O1-lithium titanium disulfide(10-10) slab, 11.7 Å film
functional: GGA-PBEsol
work function Φ: 4.59 eV

COTi2(11-20) slab (R-3m, no. 166), 7.5 Å film
functional: GGA-PBEsol
work function Φ: 3.26 eV

BiGaInSb(11-20) slab (R3m, no. 160), 6.8 Å film
functional: PBE+D3(BJ)
remark: doubtful
work function Φ: 4.36 eV

FeZr2(101) slab (I4/mcm, no. 140), 8.3 Å film
functional: GGA-PBEsol
work function Φ: 3.76 eV